Calculated properties

| Formula | Space group | Theory | Result |
|---|---|---|---|
| ordered Ba0.8Sr0.2Ag | P4/mmm | r2SCAN meta-GGA | real dielectric function ε_1(633 nm) 3.4; imaginary part of the dielectric function at 633 nm 5.9 |
| Bi2SnY4 | I-42d | r2SCAN+rVV10 | ρ × λ (worst axis) 52.9 ×10⁻¹⁶ Ω m²; spin polarization of the current 100 % |
| PtRhNiZr | Pmmm | r2SCAN meta-GGA | real dielectric function ε_1(633 nm) 22; imaginary part of the dielectric function at 633 nm 29 |
| Cr2MnSrO8 | P-3m1 | HSE06 hybrid DFT | largest absolute integrated magnetization in any Mn atomic sphere 4.12 Bohr magnetons; largest absolute integrated magnetization in any Cr atomic sphere 0.14 Bohr magnetons |
| Ga7Ag12Mg2 | P-3 | r2SCAN meta-GGA | Drude plasma frequency 5.73 eV; √⟨v_F²⟩ 8.47 ×10⁵ m/s; product of resistivity and mean free path 13.7 ×10⁻¹⁶ Ω m²; minimum plasma energy ħω_p 5.61 eV; max. plasma freq. 5.96 eV; resistivity–mean free path product along the best axis 11.5 ×10⁻¹⁶ Ω m² |
| Ti2SbSe6 | C2/m | r2SCAN+rVV10 | density of states at the Fermi level with spin-orbit coupling 0.24 per eV per atom |
| Cu2KRbF8 | I-4 | r2SCAN meta-GGA | per-atom electron population of the occupied Rb(4p) states 6.0; centre of gravity of the occupied Rb 4p states with respect to the top of the valence band -7.07 eV; per-atom electron population of the occupied K(3p) states 6.0; centre of gravity of the occupied K 3p states with respect to the top of the valence band -9.79 eV; per-atom electron population of the occupied Cu(3d) states 8.8; centre of gravity of the occupied Cu 3d states with respect to the top of the valence band -2.06 eV |
| Ti4PtS8 | C2/m | r2SCAN meta-GGA | 450 nm reflectance 34 %; 550 nm reflectance 34 %; 633 nm reflectance 40 %; 650 nm reflectance 40 % |